Calculated properties

We ran HSE06 on a vacancy–Si defect pair (V_O–Si_Hf) in HZO (Pc) (ordered alloy, lowest-energy configuration for each charge state) (remark: the supercell may bias an open shell's anisotropy; not checked against measurements) and found that its dE_f/dε_∥ ((001) biaxial strain, tension positive, charge state -1, E_F = E_VBM) is -49 meV/% and its dE^f/dε under [100] uniaxial tension, charge state -1, E_F = E_V is 21 meV/%.
We ran rev-vdW-DF2//r2SCAN+rVV10 on the reaction Hf(NMe2)4 → C8H23HfN4* + H* (by C-H scission; Hf(NMe2)4 = tetrakis(dimethylamido)hafnium) at a full inhibitor layer of iodoethane (bound by EtI → C2H4* + I* + ½ H2; 2.5 per nm²) on clean ruthenium (0001) surface (1.57 nm² of surface per supercell) (remark: not checked against measurements) and found that its energy of the transition state with respect to the separated reactants is 0.02 eV, its ΔE‡ (from the adsorbed state) is 0.83 eV, its ΔE‡ shift of the TS level by the inhibitor (inhibited − uninhibited, best site on each) is 2.85 eV and its reaction energy before product desorption, relative to the separated reactants is -0.20 eV.
When a C atom (in a molecule with no bond to the surface; bonded to 2 C and Si) of intact adsorbed SiPh(OMe)3 on a-SiO₂ with OH coverage of 4.1 nm⁻² (surface coverage 0.69 nm⁻²) is calculated with HSE06 ΔSCF on r2SCAN+rVV10 geometries (remark: its lab check passed, but had no case like this; one small patch, and a learned potential made the glass; the surface is metastable, as it has a lower form), the C 1s binding energy (referenced to the vacuum level of the adsorbate-free surface, calibrated to one measured line) is 289.49 eV.
We ran r2SCAN on chlorine incorporated in place of oxygen in an amorphous oxide of In, Ga and Zn in the atomic ratio 5:1:6 (charge +1, as a chloride ion, with Cl bonded to Zn at 2.25 Å, Zn at 2.33 Å, Zn at 2.43 Å, Zn at 2.74 Å) (remark: a learned potential made the glass) and found that its highest harmonic vibrational frequency of the defect atoms (host fixed) is 304 cm⁻¹ and its Bader partial charge on that chlorine is -0.64 e.
We ran r2SCAN on interstitial S solute at the asymmetric 52.2° Σ75 (3 4̄ 0)/(2 1̄1 10) boundary in fcc Cu (site 9 of 62, sorted from most to least stable with an ML potential, 1.04 solute atoms nm⁻²) (remark: not checked against measurements; the solute changed the boundary's structure) and found that its ΔE_seg (reference: solute at its most stable site in bulk Cu, negative = favourable) is -0.82 eV.
We ran r2SCAN on an O atom (bonded to 1 Ga and 2 Zn; 3.68 Å from the defect) at interstitial H (charge -1; as a hydroxyl; nearest metals Ga at 2.3 Å, Zn at 2.4 Å, Zn at 2.7 Å, Ga at 2.8 Å and In at 2.9 Å) in low-density non-crystalline InGaZnO₄ (mass density 5.53 g/cm³) (remark: not checked against measurements; a learned potential made the glass; metals trap two of the electrons, and in HSE06 such forms are almost never as stable as charge +1; without the cell's charged background, about 0.2 eV higher per unit of positive charge; with the core hole its sign may differ) and found that its O 1s BE shift (initial state only) vs. mean O BE of the defect-free film is 0.07 eV and its O 1s binding energy shift without final-state effects, relative to the same atom in the absence of the defect is 0.50 eV.
We ran ωB97M-V without VV10//ωB97X-D3(BJ) on gaseous GaMe(OiPr) (name: isopropoxo(methyl)gallium) (remark: not checked against measurements) and found that its average static electronic dipole polarizability is 13.8 Å3.
We ran CCSD(T)//ωB97X-D3(BJ) on the gas-phase ion-pair formation e⁻ + PHMe → PMe⁺ + H⁻ + e⁻ (remark: not checked against measurements) and found that its 0 K thermochemical threshold energy is 11.34 eV.
When a slab model of the orthorhombic Pca21 ZrO₂ (010) surface (free-standing, 2 cation layers) (c as the polar axis, uptake of 2 H₂O per surface in a 27 Å² cell) is calculated with one-shot HSE06 on r2SCAN+rVV10 orbitals and geometries (remark: not checked against measurements; sensitive to the arrangement of H; the k-mesh can miss a band edge), the bulk-referenced electron affinity (average of the two surfaces) is 2.14 eV.
When the dissociation of adsorbed CHCHCHC into adsorbed CCHCHC and H on W(110) is calculated with optB88-vdW//rev-vdW-DF2 (remark: the same calculation in rev-vdW-DF2 missed its lab check), the activation barrier relative to the adsorbed reactant is 0.65 eV.
We ran HSE06 on r2SCAN geometries on an In atom (bonded to 5 O; 3.39 Å from the defect) at interstitial H (charge +1; as a hydroxyl; nearest metals Ga at 2.4 Å, Zn at 2.5 Å, In at 2.5 Å, Zn at 2.7 Å and In at 2.7 Å) in In-Ga-Zn oxide (amorphous, 4:2:3 metal atomic ratio) (remark: such values missed their lab check, which had only other elements; a learned potential made the glass) and found that its ¹¹⁵In quadrupole coupling C_Q (eQV_zz/h) is 215 MHz.
We ran a collision-limit estimate on ωB97M(2)//PBE0-D3(BJ) on the gas-phase reaction Hf(SiMe3)4 → Hf(SiMe3)3 + SiMe3 (remark: not checked against measurements) and found that its upper-bound log10 k(p→∞) at 200 °C, with k in s⁻¹ is -9.3, its upper-bound log10 k(p→∞) at 300 °C, with k in s⁻¹ is -4.1 and its upper-bound log10 k(p→∞) at 400 °C, with k in s⁻¹ is -0.5.
When an O vacancy (charge +1; the missing O was bonded to 3 Ga; nearest metals Ga at 2.0 Å, Ga at 2.1 Å, Ga at 2.4 Å, Ga at 2.8 Å and Ga at 3.3 Å) in amorphous In-Ga-O with In:Ga = 1:2 is calculated with r2SCAN (remark: not checked against measurements; a learned potential made the glass; this form is never the stable one in HSE06), the RMS field spread σ_B of the whole In, Ga and H EPR hyperfine pattern about its center of gravity is 72.3 mT, the standard deviation of the full EPR spectrum due to In, Ga and H hyperfine splittings excluding the largest-contributing nucleus is 39.3 mT and the effective fraction of the ~180-atom cell over which the spin is delocalised (participation ratio) is 0.047.
When the formation of the SeO⁺/F⁻ ion pair in electron collisions with free SeOF molecules is calculated with B2GP-PLYP-D3(BJ)//ωB97X-D3(BJ) (remark: not checked against measurements), the 0 K thermochemical threshold energy is 9.82 eV.
When Ti(C₂H₅)Br₃* → TiBr₃* + C₂H₅* on Al-terminated γ-TiAl(110) is calculated with RPBE//rev-vdW-DF2 (remark: this method puts whole depositions too far uphill; may include the slab's own magnetism), the reaction energy E_rxn, non-interacting separate adsorbates is -0.05 eV.
When rhodium silicide (Pnma) (off-stoichiometric, +0.2 at.% Si) is calculated with RPBE + transition-state theory with r2SCAN vibrations (remark: the same calculation in r2SCAN missed its lab check on diffusion in compounds; a lower path may exist), the activation energy for net-transport (not tracer) diffusion of Si along the b axis at 300 °C is 1.82 eV, the base-10 logarithm of the net-transport diffusion coefficient of silicon along [010], as distinct from its tracer value, in cm²/s at 100 °C is -27.3, the base-10 logarithm of the net-transport diffusion coefficient of silicon along [010], as distinct from its tracer value, in cm²/s at 300 °C is -18.7 and the base-10 logarithm of the net-transport diffusion coefficient of silicon along [010], as distinct from its tracer value, in cm²/s at 400 °C is -16.3.
We ran r2SCAN-D4//ωB97X-D3(BJ) on the gas-phase dissociative ionization e⁻ + W(CO)4(SMe2) → W(CO)4⁺ + Me2S + 2 e⁻ (remark: not checked against measurements) and found that its 0 K thermochemical threshold energy is 10.13 eV.
We ran ωB97X-D3(BJ) on gaseous In(OH)2⁻ (singlet, anion of: dihydroxoindium) and found that its vibrational zero-point energy is 0.670 eV, its lowest harmonic frequency is 154 cm⁻¹ and its highest harmonic frequency is 3878 cm⁻¹.
We ran HSE06 (relaxed in HSE06) on chlorine incorporated in place of oxygen in an amorphous oxide of In, Ga and Zn in the atomic ratio 5:1:3 (O site, original bond lengths 1.88 Å (Ga) and 2.16, 2.18, 2.23 Å (In)) (remark: a learned potential made the glass; not checked against measurements; one site in one model) and found that its O-vacancy filling reaction energy vs. ½Cl₂ (q_empty = 0, q_filled = +1, E_F at CBM, favorable below zero) is -0.63 eV and its O-vacancy filling reaction energy vs. ½Cl₂ (q_empty = +2, q_filled = +1, E_F at CBM, favorable below zero) is 0.13 eV.
When an In atom (with a share of the trapped electrons; neighbours O at 2.08, 2.31, 2.38 and 2.38 Å; nearest metal Zn at 2.53 Å; 2.63 Å from the defect) at an O vacancy (charge 0; the missing O was bonded to 2 In and 2 Zn; nearest metals Zn at 1.7 Å, In at 2.2 Å, In at 2.6 Å, Zn at 3.0 Å and Ga at 3.1 Å) in In-Ga-Zn oxide (amorphous, 1:1:2 metal atomic ratio) is calculated with HSE06 on r2SCAN geometries (remark: such values missed their lab check, which had only other elements; a learned potential made the glass), the ¹¹⁵In quadrupole coupling C_Q (eQV_zz/h) is -458 MHz and the asymmetry parameter η of the electric field gradient tensor is 0.25.
We ran r2SCAN on F on O's site next to interstitial H in anatase TiO2 (I41/amd) (charge +2) and found that its QTAIM charge of a single Ti atom 5.2 Å away from the defect centre is 2.33 e, its QTAIM charge of a single O atom 5.5 Å away from the defect centre is -1.14 e and its QTAIM charge of a single O atom 5.8 Å away from the defect centre is -1.14 e.
When CuLi₂As (P6₃/mmc) (r²SCAN geometry) is calculated with PBEsol + Boltzmann transport with a constant mean free path (remark: the same calculation in r2SCAN missed its lab check; so anisotropic that a polycrystal's value can lie far from the mean), the single-band carrier concentration at 295 K from the absolute value of the mean R_H is 1.29 ×10²² cm⁻³ and the μ_Hall/ℓ (T = 295 K, MFP ℓ in nm) is 0.984 cm²/Vs.
We ran HSE06 ΔSCF on r2SCAN geometries on a F–Te defect pair (Fᵢ–Te_Si) in diamond cubic silicon (Fd3̄m) (charge +1, atom: Si with 3 Si at 2.34 to 2.35 Å and 1 Te at 2.60 Å, 2.6 Å from the defect) (remark: such values missed their lab check; one k-point can split like atoms by about 0.3 eV; the frozen core may make Si's shifts 10 to 20% too large) and found that its ΔBE(Si 2p) vs. defect-free bulk is 1.01 eV.
When an O atom (neighbours Ga at 1.83 Å (which has 3 O), Ga at 2.10 Å (6 O), In at 2.17 Å (4 O), In at 2.36 Å (6 O); 3.2 Å from the defect) at an O vacancy (charge +1; the missing O was bonded to 1 In, 2 Ga and 1 Zn; nearest metals In at 2.0 Å, Ga at 2.0 Å, Zn at 2.5 Å, Ga at 2.5 Å and Ga at 3.5 Å) in In-Ga-Zn oxide (amorphous, 3:2:1 metal atomic ratio) is calculated with r2SCAN (remark: a learned potential made the glass; this form is never the stable one in HSE06), the s-channel spin population in the atom's projector augmented-wave sphere is 0.004 electrons and the p component of the local spin magnetization in the PAW sphere is 0.063 electrons.